First-principles data

Sr2NbHfO6 (P4/mmm) was studied in MACE-MPA-0 (machine-learned potential), where its bulk modulus equals 162 GPa.
Within PBE, TiAgCu2 intermetallic (No. 225) is found to have a bulk modulus of 127 GPa.
rubidium potassium calcium fluoride (RbKCa2F6) (No. 225) was studied in vdW-DF2, where its bulk modulus equals 51 GPa.
Within PBEsol, CdAg intermetallic (No. 221) (in the MgAg lattice) is found to have a bulk modulus of 111 GPa.
Within PBE, As2In4PSb (No. 6) is found to have a bulk modulus of 47 GPa.
In2PSb (No. 123) was studied in PBE, where its bulk modulus equals 56 GPa.
GeN8Si2Sn3 (No. 6) was studied in SevenNet-0 (machine-learned potential), where its bulk modulus equals 122 GPa.
Within LDA, CdZnTe2 (P-4m2) is found to have a bulk modulus of 51 GPa.